Calculations on double perovskite LiLa2NbO6 with the study of doping limits (r2SCAN, against HSE06's band edges) yield a Fermi-level limit for hole doping, measured upward from the top of the valence band of 1.70 eV and an n-type pinning energy below the CBM of 0.81 eV.
With the study of doping limits (r2SCAN, against HSE06's band edges), we obtain for tetragonal MgAl2SiP4 in I-42m a Fermi-level limit for hole doping, measured upward from the top of the valence band of 1.06 eV, an n-type pinning energy below the CBM of 0.11 eV and a lesser of the p-type doping limit above E_V and the n-type doping limit below E_C of 0.11 eV.
With the study of doping limits (r2SCAN, against HSE06's band edges), we obtain for monoclinic Cs3BP2 in C2/c a Fermi-level limit for hole doping, measured upward from the top of the valence band of 0.14 eV and an n-type pinning energy below the CBM of -0.08 eV.
With the study of doping limits (r2SCAN, against HSE06's band edges), we obtain for rhombohedral CuHf2N3 in R-3m a Fermi-level limit for hole doping, measured upward from the top of the valence band of 0.51 eV and an n-type pinning energy below the CBM of 0.24 eV.